Calculations on the elementary step Rh(CH2CHCH2)3* + * → Rh(CH2CHCH2)2* + CH2CHCH2* on Rh(100) with optB88-vdW//rev-vdW-DF2 (remark: the same calculation in rev-vdW-DF2 missed its lab check; the path may not begin at the reactant's pose; it probably has a faster way to split; the saddle is mainly another motion than the bond's breaking) yield a transition-state energy referenced to the vapour-phase reactant of -4.05 eV.
With rev-vdW-DF2, we obtain for CH3CH2I(a) → C2H5(a) + I(a) on the Ru(0001) surface with a preadsorbed chlorine density of 5.9 atoms/nm² (1.02 nm² cell) (remark: this method missed its lab check on clean surfaces' barriers; any barrier to entering the layer is left out) a transition-state energy referenced to the vapour-phase reactant of -0.15 eV.
With r2SCAN+rVV10//rev-vdW-DF2, we obtain for the SiH3–Cl bond-breaking step SiH3Cl* → SiH3* + Cl* on Si-terminated NiSi2(111) with 5.2 CH2CHCH2 nm⁻² preadsorbed (1.15 nm² cell) (remark: the same calculation in rev-vdW-DF2 missed its lab check on clean surfaces' barriers; the layer has a lower arrangement that the search missed; the surface itself rearranges; the layer rearranges into a higher form than its reference, and a lower one may exist; the search may have missed a lower arrangement of the layer; only an estimate, as no saddle converged) a transition-state energy referenced to the vapour-phase reactant of 1.94 eV and a change in transition-state energy from the clean surface, with both energies relative to the gas of 1.63 eV.
With optB88-vdW//rev-vdW-DF2, we obtain for the reaction Ir(C2H4)2(Cp)* → Ir(cyclo[CCHCHCHCH])(C2H4)2* + H* on Ir(111) precovered with 1.2 (Cp) per nm² (1.61 nm² cell) (remark: the same calculation in rev-vdW-DF2 missed its lab check on clean surfaces' barriers; any barrier to entering the layer is left out) a transition-state energy referenced to the vapour-phase reactant of -0.64 eV.
With optB88-vdW//rev-vdW-DF2, we obtain for the reaction AlCl3* → AlCl2* + Cl* on Al/Ni-terminated NiAl(110) precovered with 8.5 CO per nm² (0.94 nm² cell) (remark: the same calculation in rev-vdW-DF2 missed its lab check on clean surfaces' barriers; the barrier may be too high, as the path starts above the reactants' lowest state; the saddle has no imaginary mode on a rigid slab; any barrier to entering the layer is left out) a transition-state energy referenced to the vapour-phase reactant of -0.38 eV.
Calculations on the TaBr4–Br bond-breaking step TaBr5* → TaBr4* + Br* on Si-terminated TaSi2(10-12) with 6.5 CH3 nm⁻² preadsorbed (1.53 nm² cell) with RPBE//rev-vdW-DF2 (remark: the saddle has no imaginary mode on a rigid slab; the surface itself rearranges; the layer rearranges into a higher form than its reference, and a lower one may exist; getting through the layer probably has a higher barrier) yield a transition-state energy referenced to the vapour-phase reactant of 2.94 eV.
Calculations on the reaction CH4* → CH3* + H* on Al-terminated Al3Ti(110) precovered with 8.6 CH3 per nm² (1.4 nm² cell) with optB88-vdW//rev-vdW-DF2 (remark: the same calculation in rev-vdW-DF2 missed its lab check on clean surfaces' barriers; the layer has a lower arrangement that the search missed; the surface itself rearranges; counts from the reactant's rearranged layer; the top may be too high, as its layer is in a higher form than the reactant's; the layer is metastable) yield a transition-state energy referenced to the vapour-phase reactant of 2.71 eV and a change in transition-state energy from the clean surface, with both energies relative to the gas of 1.16 eV.
Calculations on the formation of CH2OH* and H* from CH3OH* on the Mo(321) slab with Cp preadsorbed at a surface density of 2.4 nm⁻² (1.67 nm² cell) with r2SCAN+rVV10//rev-vdW-DF2 (remark: the same calculation in rev-vdW-DF2 missed its lab check on clean surfaces' barriers; the layer has a lower arrangement that the search missed; any barrier to entering the layer is left out) yield a transition-state energy referenced to the vapour-phase reactant of 0.02 eV.
Calculations on bond cleavage in SiH4* giving SiH3* + H* on Si-terminated C54-TiSi2(111) after preadsorption of 15.4 F atoms nm⁻² (1.36 nm² cell) with rev-vdW-DF2 (remark: this method missed its lab check on clean surfaces' barriers; the layer has a lower arrangement that the search missed; the surface itself rearranges; counts from the reactant's rearranged layer; may include a further rebuilding of the surface; the barrier may be too low, as DFT didn't follow the whole path) yield a transition-state energy referenced to the vapour-phase reactant of 1.09 eV.
Calculations on the reaction NiCp(NO)* → Ni(cyclo[CCHCHCHCH])(NO)* + H* on Ni/Si-terminated NiSi(111) precovered with 5.2 Cl per nm² (1.16 nm² cell) with RPBE//rev-vdW-DF2 (remark: the barrier may be too high, as the path starts above the reactants' lowest state; the layer rearranges into a higher form than its reference, and a lower one may exist; the search may have missed a lower arrangement of the layer) yield a transition-state energy referenced to the vapour-phase reactant of 2.78 eV and a change in transition-state energy from the clean surface, with both energies relative to the gas of 2.18 eV.
Calculations on the SiH3SiH2SiH2–H bond-breaking step Si3H8* → SiH3SiH2SiH2* + H* on Si-terminated NbSi2(10-12) with 7.8 CH3O nm⁻² preadsorbed (1.53 nm² cell) with RPBE//rev-vdW-DF2 (remark: the barrier may be too high, as the path starts above the reactants' lowest state; the surface itself rearranges; the layer rearranges into a higher form than its reference, and a lower one may exist) yield a transition-state energy referenced to the vapour-phase reactant of 2.99 eV.
Calculations on Ru(CO)4* → Ru(CO)3* + CO* on Al-terminated RuAl(100) with 7.4 CO nm⁻² preadsorbed (1.07 nm² cell) with rev-vdW-DF2 (remark: this method missed its lab check on clean surfaces' barriers) yield a transition-state energy referenced to the vapour-phase reactant of -2.29 eV and a change in transition-state energy from the clean surface, with both energies relative to the gas of 0.76 eV.
Calculations on the reaction Cu(dmap)2* → Cu(CH3N(CH3)CH2CH(CH2)O)(dmap)* + H* on Al-terminated θ-CuAl2(001) precovered with 16.4 H per nm² (1.83 nm² cell, dmap: 1-dimethylamino-2-propoxide) with RPBE//rev-vdW-DF2 (remark: the barrier may be far too high, as the path may not begin at the reactant's lowest pose; the surface itself rearranges; the layer rearranges into a higher form than its reference, and a lower one may exist; may include a further rebuilding of the surface) yield a transition-state energy referenced to the vapour-phase reactant of 2.65 eV and a change in transition-state energy from the clean surface, with both energies relative to the gas of 3.51 eV.
With rev-vdW-DF2, we obtain for the surface reaction SiHCl3_ad → SiCl3_ad + H_ad on Si-terminated WSi2(112) (tetragonal phase) in the presence of 14.5 coadsorbed F per nm² (1.24 nm² cell) (remark: this method missed its lab check on clean surfaces' barriers; the layer has a lower arrangement that the search missed; the surface itself rearranges; counts from the reactant's rearranged layer; may include a further rebuilding of the surface; the barrier may be too low, as DFT didn't follow the whole path) a transition-state energy referenced to the vapour-phase reactant of 1.36 eV.
Calculations on MoF5(ads) → MoF4(ads) + F(ads) on Mo3Si(110) (Si termination, H precoverage 14.8 nm⁻²) (1.35 nm² cell) with r2SCAN+rVV10//rev-vdW-DF2 (remark: the same calculation in rev-vdW-DF2 missed its lab check on clean surfaces' barriers; the layer rearranges into a higher form than its reference, and a lower one may exist; further bonds break past the saddle) yield a transition-state energy referenced to the vapour-phase reactant of -2.75 eV and a change in transition-state energy from the clean surface, with both energies relative to the gas of 0.15 eV.
Calculations on the elementary step MoCl5* → MoCl4* + Cl* on Si-terminated MoSi2(112) (tetragonal phase) at an initial Cl* coverage of 6.5 nm⁻² (1.24 nm² cell) with r2SCAN+rVV10//rev-vdW-DF2 (remark: the same calculation in rev-vdW-DF2 missed its lab check on clean surfaces' barriers; the barrier may be far too high, as the path may not begin at the reactant's lowest pose; the saddle has no imaginary mode on a rigid slab; the surface itself rearranges; the layer rearranges into a higher form than its reference, and a lower one may exist; may include a further rebuilding of the surface; the saddle is mainly another motion than the bond's breaking; further bonds break past the saddle) yield a transition-state energy referenced to the vapour-phase reactant of 0.38 eV.
With RPBE//rev-vdW-DF2, we obtain for cleavage of hydrogen from surface-bound CH3CH2CH3, with CH3CH2CH2 and H both staying adsorbed, on Ni2Al3(10-11) terminated by aluminum a transition-state energy referenced to the vapour-phase reactant of 1.32 eV.
Calculations on the reaction SiH3CH3* → CH3* + SiH3* on Ni-terminated δ-Ni2Si(100) (axes b < a < c) precovered with 2.9 CH2CHCH2 per nm² (1.05 nm² cell) with optB88-vdW//rev-vdW-DF2 (remark: the same calculation in rev-vdW-DF2 missed its lab check on clean surfaces' barriers; the barrier may be too high, as the path starts above the reactants' lowest state; the layer rearranges into a higher form than its reference, and a lower one may exist; an earlier saddle may be higher) yield a transition-state energy referenced to the vapour-phase reactant of 0.04 eV.
Calculations on the Al(CH3)2Cl* → Al(CH3)Cl* + CH3* step on a mixed Al/Sc-terminated Al3Sc(111) slab carrying 5.2 co-adsorbed I per nm² (1.16 nm² cell) with optB88-vdW//rev-vdW-DF2 (remark: the same calculation in rev-vdW-DF2 missed its lab check on clean surfaces' barriers; the layer rearranges into a higher form than its reference, and a lower one may exist; any barrier to entering the layer is left out) yield a transition-state energy referenced to the vapour-phase reactant of -0.16 eV.